Simulation summary

1. amorphous HfO₂ on an amorphous SiO₂ substrate (structural model 2), O atom (bonded to 1 Si at 1.65 Å and 2 Hf at 2.20 to 2.22 Å; 0.4 Å into the amorphous SiO2 from the interface) in a stack: r2SCAN ΔSCF on HSE06 geometries (remark: atoms' shifts narrowly missed their lab check; one small model of the interface; includes this model's interface dipole) O 1s chemical shift from the average binding energy in the bulk-like region of the amorphous HfO₂ 0.83 eV
2. clean Ru(0001) surface, O atom (in C5H7O2; bonded to C, and to Ru of the surface; O-C 1.25 Å, O-surface Ru 2.13 Å) of the adsorbed product of the step Cu(acac)2 → Cu(acac)* + acac*, coverage 0.99 per nm²: RPBE ΔSCF on r2SCAN+rVV10 geometries (remark: not checked against measurements; the product may have lower forms) O 1s binding energy shift relative to O bonded to 2 H in gas-phase H₂O, with the work function of the adsorbate-free surface added -3.81 eV
3. low quartz (SiO₂), substitutional carbon impurity at the oxygen site adjacent to the hydrogen interstitial, charge -1, atom: O with 2 Si at 1.59 to 1.66 Å, 2.9 Å from the defect: HSE06 ΔSCF on r2SCAN geometries (remark: such values missed their lab check) ΔE_B(O 1s) relative to the perfect crystal -1.61 eV
4. orthorhombic Hf₀.₅Zr₀.₅O₂ sandwiched between W(001) electrodes with 6.0 additional O atoms/nm², O atom (bonded to 1 W at 1.85 Å and 1 Hf at 1.96 Å with an angle of 126°; 1.5 Å into the orthorhombic Hf0.5Zr0.5O2 from the electrode's outer plane that the polarization points away from) in a stack: LAK ΔSCF on r2SCAN geometries (remark: atoms' shifts narrowly missed their lab check; one small model of the interface; the stack has a lower, rebuilt form; the shift's zero is unsure by a few tenths of an eV) ΔE_B(O 1s) relative to the average at 3–5.5 Å from the metal in orthorhombic Hf₀.₅Zr₀.₅O₂ -0.58 eV
5. amorphous 2:1:3 indium-gallium-zinc oxide, O atom (of a hydroxyl; neighbours Zn at 2.16 Å (which has 6 O), In at 2.19 Å (5 O), Zn at 2.28 Å (5 O); H at 0.974 Å; 0.97 Å from the defect) at interstitial H (charge -1; as a hydroxyl; nearest metals Zn at 2.5 Å, Zn at 2.5 Å, Zn at 2.6 Å, In at 2.7 Å and In at 2.7 Å): r2SCAN ΔSCF (remark: a learned potential made the glass; metals trap two of the electrons, and in HSE06 such forms are almost never as stable as charge +1; includes a lasting rearrangement of the glass; without the cell's charged background, about 0.2 eV higher per unit of positive charge) O 1s core-level binding energy shift relative to the O average in the defect-free film 0.83 eV
6. amorphous HfO2 with 6.7 OH per nm², O atom (bonded to H and C; donating an H bond to O) of intact adsorbed EtCOOH, coverage 0.84 per nm²: HSE06 ΔSCF on r2SCAN+rVV10 geometries (remark: not checked against measurements; one small patch, and a learned potential made the glass) core-level O 1s binding-energy shift (relative to O bonded to H and C in gaseous EtCOOH) -1.72 eV
7. bare Rh(111), O atom (in CO; bonded to C; one of 2 alike) of reacted Mo(CO)6 (split into C4MoO4 (on Rh) and 2 × CO (on Rh)), coverage 1.01 per nm²: RPBE ΔSCF on r2SCAN+rVV10 geometries (remark: not checked against measurements; other products may be lower) shift in oxygen 1s binding energy, referred to the vacuum level by adding the adsorbate-free surface's work function, from that of oxygen bonded to carbon in molybdenum hexacarbonyl vapor -4.30 eV
8. amorphous 1:3:2 indium-gallium-zinc oxide, O atom (neighbours Ga at 1.83 Å (which has 4 O), Zn at 1.95 Å (4 O), Zn at 1.95 Å (4 O)), defect-free, quenched sample 5: LAK ΔSCF on r2SCAN geometries (remark: not checked against measurements; a learned potential made the glass) O 1s core-level binding energy shift relative to the O average in the defect-free film -0.33 eV
9. amorphous In-Ga-Zn oxide (In:Ga:Zn = 3:1:2), O atom (neighbours Zn at 1.95 Å (which has 4 O), Ga at 1.96 Å (5 O), Zn at 1.97 Å (4 O), Zn at 2.07 Å (4 O)), defect-free, quenched sample 7: r2SCAN ΔSCF (remark: not checked against measurements; a learned potential made the glass) O 1s core-level binding energy shift relative to the O average in the defect-free film 0.55 eV
10. hydroxylated hexagonal La2O3(0001), with 10.0 OH per nm², O atom (in ClMoO2; bonded to Mo, and to La of the surface; accepting an H bond from O) of the adsorbed product of the step O-H* + MoO2Cl2 → O-MoO2Cl* + HCl, coverage 0.83 per nm²: r2SCAN ΔSCF on r2SCAN+rVV10 geometries (remark: not checked against measurements; one of several forms of this termination; the surface is metastable, as it has a lower form; the product may have lower forms; a little less sure, as it converged slowly) O 1s core-level shift with respect to Mo-bound O in gaseous MoO₂Cl₂ -4.14 eV, screening contribution to the O 1s binding energy shift with respect to O bound to Mo in gaseous MoO₂Cl₂ -1.42 eV
11. H-capped Si(111) with H bonded 1:1 to the top-layer Si atoms, O atom (in C5H3F6O2; bonded to C, and to Si of the surface; accepting an H bond from O) of reacted hexafluoroacetylacetone (enol) (turned into C5H3F6O2 (with H from the slab, on Si)), coverage 0.87 per nm²: PBEsol ΔSCF on r2SCAN+rVV10 geometries (remark: not checked against measurements; other products may be lower) core-level O 1s binding-energy shift (relative to O bonded to C in gaseous Hhfac) -1.94 eV
12. a-InGaZnO₄ obtained at a quenching rate of 3 K ps⁻¹, O atom (neighbours Ga at 1.86 Å (which has 4 O), Zn at 2.02 Å (4 O), Zn at 2.08 Å (4 O), Zn at 2.17 Å (4 O); 2.56 Å from the defect) at an O vacancy (charge +2; the missing O was bonded to 1 In and 2 Ga; nearest metals Ga at 2.4 Å, Zn at 2.7 Å, Ga at 2.7 Å, In at 2.8 Å and Zn at 2.8 Å): r2SCAN ΔSCF (remark: not checked against measurements; a learned potential made the glass; without the cell's charged background, about 0.2 eV higher per unit of positive charge) O 1s core-level binding energy shift relative to the O average in the defect-free film 0.53 eV
13. amorphous Ga-Zn-O with Ga:Zn = 2:1, O atom (of those within 4 Å) whose 1s level changes most at an O vacancy (charge 0): LAK ΔSCF on r2SCAN geometries (remark: not checked against measurements; a learned potential made the glass; some sites include a lasting rearrangement of the glass) ΔE_B(O 1s) relative to the O average in the defect-free film (mean of 6 sites) -0.49 eV, XPS binding-energy shift of O 1s from the oxygen average in the defect-free film (lowest value among 6 sites) -1.37 eV, O 1s binding energy minus its mean over O atoms in the defect-free film, highest of 6 sites 0.27 eV, dispersion (1 s.d.) of oxygen 1s core-level shifts among 6 sites 0.66 eV
14. amorphous 2:1:1 indium-gallium-zinc oxide, O atom (neighbours Ga at 1.86 Å (which has 4 O), Ga at 1.98 Å (5 O), In at 2.19 Å (6 O)), defect-free, quenched sample 6: HSE06 ΔSCF on r2SCAN geometries (remark: not checked against measurements; a learned potential made the glass) O 1s core-level binding energy shift relative to the O average in the defect-free film 0.12 eV
15. amorphous In-Zn-O with In:Zn = 1:3, hydroxyl's O at interstitial H (charge -1; with two electrons trapped on metals): LAK ΔSCF on r2SCAN geometries (remark: a learned potential made the glass; without the cell's charged background, about 0.2 eV higher per unit of positive charge; most sites may ionize in a larger cell; some sites include a lasting rearrangement of the glass; most sites are probably less stable than at charge +1) ΔE_B(O 1s) relative to the O average in the defect-free film (mean of 16 sites) 1.07 eV, XPS binding-energy shift of O 1s from the oxygen average in the defect-free film (lowest value among 16 sites) 0.25 eV, O 1s binding energy minus its mean over O atoms in the defect-free film, highest of 16 sites 1.89 eV, average O 1s BE shift for the 8 sites with 1 In and 2 Zn nearest neighbors (vs. the O mean in the defect-free film) 1.22 eV, ΔE_B(O 1s) relative to the O average in the defect-free film (mean of the 3 sites coordinated to 3 Zn) 0.70 eV
16. amorphous 4:2:3 indium-gallium-zinc oxide, O atom (neighbours Zn at 2.02 Å (which has 5 O), In at 2.09 Å (4 O), In at 2.32 Å (5 O), In at 2.33 Å (5 O); 2.53 Å from the defect) at an O vacancy (charge +2; the missing O was bonded to 1 In, 1 Ga and 1 Zn; nearest metals Zn at 2.1 Å, Ga at 2.4 Å, In at 2.5 Å, In at 3.0 Å and Zn at 3.0 Å): LAK ΔSCF on r2SCAN geometries (remark: not checked against measurements; a learned potential made the glass; without the cell's charged background, about 0.2 eV higher per unit of positive charge) O 1s core-level binding energy shift relative to the O average in the defect-free film 0.11 eV
17. amorphous 1:1:4 indium-gallium-zinc oxide, O atom (neighbours Zn at 1.96 Å (which has 4 O), Zn at 2.04 Å (5 O), In at 2.07 Å (5 O), Zn at 2.08 Å (4 O); 2.49 Å from the defect) at interstitial H (charge -1; as H on metal; nearest metals Ga at 1.5 Å, Ga at 2.3 Å, Zn at 2.5 Å, Zn at 3.0 Å and Ga at 3.1 Å): HSE06 ΔSCF on r2SCAN geometries (remark: not checked against measurements; a learned potential made the glass; usually not the lowest form at this charge; without the cell's charged background, about 0.2 eV higher per unit of positive charge) O 1s core-level binding energy shift relative to the O average in the defect-free film -0.66 eV
18. nitrogen-containing GeO₂ on the (001) surface of germanium, O atom (bonded to 2 Ge at 1.76 to 1.79 Å with an angle of 126°; 0.3 Å into the Ge from the interface) in a stack: HSE06 ΔSCF (remark: atoms' shifts narrowly missed their lab check; one small model of the interface; includes this model's interface dipole) O 1s chemical shift from the average binding energy in the bulk-like region of the amorphous GeO₂ -0.69 eV
19. bare CoSi2(111), ending in a Si-Co-Si trilayer, O atom (bonded to C and Al, and to Si of the surface) of intact adsorbed AlMe2(OiPr), coverage 0.91 per nm²: PBEsol ΔSCF on r2SCAN+rVV10 geometries (remark: not checked against measurements; at best metastable, as a reacted form is lower) core-level O 1s binding-energy shift (relative to O bonded to C and Al in gaseous AlMe2(OiPr), after adding the adsorbate-free surface's work function) 0.42 eV
20. amorphous In-Ga oxide (In:Ga = 1:2), O atom (neighbours Ga at 1.82 Å (which has 4 O), In at 2.11 Å (6 O), In at 2.14 Å (6 O); 3.88 Å from the defect) at an O vacancy (charge 0; the missing O was bonded to 1 In and 2 Ga; nearest metals Ga at 1.6 Å, Ga at 1.8 Å, In at 2.2 Å, Ga at 3.2 Å and Ga at 3.5 Å): LAK ΔSCF on r2SCAN geometries (remark: not checked against measurements; a learned potential made the glass) O 1s core-level binding energy shift relative to the O average in the defect-free film -0.23 eV
21. bixbyite In₂O₃ [No. 206], oxygen interstitial adjacent to an oxygen interstitial, charge 0, atom: O with 1 O at 1.49 Å and 3 In at 2.13 to 2.22 Å, bonded to the defect's own O: PBEsol ΔSCF on r2SCAN geometries (remark: such values missed their lab check) ΔE_B(O 1s) relative to the perfect crystal 2.07 eV
22. amorphous Ga-Zn-O with Ga:Zn = 5:1, O atom (neighbours Ga at 1.84 Å (which has 4 O), Ga at 1.88 Å (4 O), Ga at 1.90 Å (5 O); 2.46 Å from the defect) at interstitial H (charge -1; as H on metal; nearest metals Ga at 1.6 Å, Ga at 2.1 Å, Ga at 3.0 Å, Ga at 3.1 Å and Zn at 3.3 Å): LAK ΔSCF on r2SCAN geometries (remark: not checked against measurements; a learned potential made the glass; usually not the lowest form at this charge; includes a lasting rearrangement of the glass; without the cell's charged background, about 0.2 eV higher per unit of positive charge) O 1s core-level binding energy shift relative to the O average in the defect-free film -0.22 eV
23. bare InP(110), O atom (bonded to P and 2 In of the surface) of reacted O3 (split into 3 × O (on In and P)), coverage 0.68 per nm²: HSE06 ΔSCF on r2SCAN+rVV10 geometries (remark: not checked against measurements; other products may be lower) chemical shift ΔE_b of the oxygen 1s binding energy relative to oxygen bonded to oxygen in O₃ vapour -6.13 eV
24. amorphous In-Ga-Zn oxide (In:Ga:Zn = 3:1:1), hydroxyl's O at interstitial H (charge +1): LAK ΔSCF on r2SCAN geometries (remark: a learned potential made the glass; without the cell's charged background, about 0.2 eV higher per unit of positive charge; some sites include a lasting rearrangement of the glass) ΔE_B(O 1s) relative to the O average in the defect-free film (mean of 16 sites) 1.75 eV, XPS binding-energy shift of O 1s from the oxygen average in the defect-free film (lowest value among 16 sites) 0.75 eV, O 1s binding energy minus its mean over O atoms in the defect-free film, highest of 16 sites 2.19 eV
25. amorphous 4:1:1 indium-gallium-zinc oxide, O atom (of a hydroxyl; neighbours Ga at 1.85 Å (which has 4 O), In at 2.16 Å (4 O); H at 1.007 Å; 1.01 Å from the defect) at an O vacancy holding two H (charge +2; as one H on metal and a hydroxyl; the missing O was bonded to 2 In, 1 Ga and 1 Zn; nearest metals In at 1.6 Å, Ga at 2.4 Å, In at 2.5 Å, Zn at 2.8 Å and In at 3.7 Å): HSE06 ΔSCF on r2SCAN geometries (remark: a learned potential made the glass; without the cell's charged background, about 0.2 eV higher per unit of positive charge) O 1s core-level binding energy shift relative to the O average in the defect-free film 1.39 eV
26. (001)Si/SiO₂ structure (model no. 2), O atom (bonded to 2 Si at 1.67 to 1.68 Å with an angle of 142°; 2.9 Å from the defect's centre; 2.0 Å into the Si from the interface) at a regular Si-Si bond with added 2 H (charge 0; 1.3 Å into the Si from the interface) in a stack: r2SCAN ΔSCF on HSE06 geometries (remark: atoms' shifts narrowly missed their lab check; one small model of the interface; atoms move off their sites; the named bond stays whole, and another breaks; includes this model's interface dipole) E_B − ⟨E_B⟩ for O 1s (average taken inside the amorphous SiO₂ without the defect) -1.52 eV
27. m-ZrO₂(010) with TiN(001) top and bottom electrodes and 5.5 additional O atoms per nm², O atom (bonded to 1 Ti at 1.98 Å and 2 Zr at 2.04 to 2.17 Å; 2.5 Å from the defect's centre; 1.9 Å into the monoclinic ZrO2(010) from the electrode's outer plane) at an O vacancy (2.0 Å into the monoclinic ZrO2(010) from the electrode's outer plane) in a stack: LAK ΔSCF on r2SCAN geometries (remark: atoms' shifts narrowly missed their lab check; one small model of the interface; includes a wider rearrangement of the stack; atoms move off their sites; the defect has rebonded away from its first site) defect-induced shift in the O 1s binding energy of the same atom 0.51 eV
28. pair of (001) TiN electrodes separated by amorphous HfO₂ and amorphous SiO₂ (stack enriched in O by 1.7 atoms/nm²), O atom (bonded to 1 Al at 1.89 Å, 2 Hf at 2.07 to 2.16 Å and 1 Ti at 2.22 Å; bonded to the added Al; 2.1 Å into the amorphous HfO2 from the electrode's outer plane) at Al on N's site (2.3 Å into the amorphous HfO2 from the electrode's outer plane) in a stack: LAK ΔSCF on r2SCAN geometries (remark: atoms' shifts narrowly missed their lab check; one small model of the interface; includes a wider rearrangement of the stack; atoms move off their sites; the shift's zero is unsure by a few tenths of an eV) O 1s BE shift (reference: mean peak position in defect-free amorphous HfO₂, 3–5.5 Å from the metal) 0.50 eV
29. amorphous 5:1:3 indium-gallium-zinc oxide, O atom (neighbours Zn at 2.01 Å (which has 4 O), In at 2.12 Å (3 O), In at 2.16 Å (5 O), In at 2.34 Å (6 O); 2.65 Å from the defect) at an O vacancy holding two H (charge 0; as two H on metals; the missing O was bonded to 3 In and 1 Ga; nearest metals Ga at 1.9 Å, In at 2.3 Å, In at 2.3 Å, In at 2.4 Å and In at 3.5 Å): LAK ΔSCF on r2SCAN geometries (remark: not checked against measurements; a learned potential made the glass) O 1s core-level binding energy shift relative to the O average in the defect-free film 0.40 eV
30. amorphous 5:1:6 indium-gallium-zinc oxide, O atom (neighbours Zn at 1.92 Å (which has 5 O), In at 2.04 Å (6 O), In at 2.09 Å (6 O); 3.72 Å from the defect) at interstitial H (charge -1; as H on metal; nearest metals Zn at 1.7 Å, Zn at 1.8 Å, In at 2.6 Å, In at 2.9 Å and Ga at 3.0 Å): HSE06 ΔSCF on r2SCAN geometries (remark: not checked against measurements; a learned potential made the glass; usually not the lowest form at this charge; without the cell's charged background, about 0.2 eV higher per unit of positive charge) O 1s core-level binding energy shift relative to the O average in the defect-free film -0.30 eV
31. amorphous 2:1:2 indium-gallium-zinc oxide, O atom (of a hydroxyl; neighbours Zn at 1.96 Å (which has 4 O), Zn at 2.28 Å (5 O), In at 2.53 Å (6 O); H at 0.968 Å; 0.97 Å from the defect) at interstitial H (charge -1; as a hydroxyl; nearest metals Zn at 2.5 Å, In at 2.6 Å, Ga at 2.6 Å, Zn at 2.6 Å and Zn at 2.7 Å): r2SCAN ΔSCF (remark: a learned potential made the glass; it may ionize in a larger cell; metals trap two of the electrons, and in HSE06 such forms are almost never as stable as charge +1; without the cell's charged background, about 0.2 eV higher per unit of positive charge) O 1s core-level binding energy shift relative to the O average in the defect-free film 0.50 eV
32. m-HfO₂(010) with TiN(001) top and bottom electrodes and 7.5 additional O atoms per nm², O atom (bonded to 2 Ti at 1.87 to 1.98 Å and 1 Hf at 2.03 Å; 1.6 Å into the monoclinic HfO2(010) from the electrode's outer plane) in a stack: LAK ΔSCF on r2SCAN geometries (remark: atoms' shifts narrowly missed their lab check; one small model of the interface; the shift's zero is unsure by a few tenths of an eV) O 1s XPS chemical shift referenced to the average binding energy of sites 3 to 5.5 Å from the metal in monoclinic HfO₂(010) -0.85 eV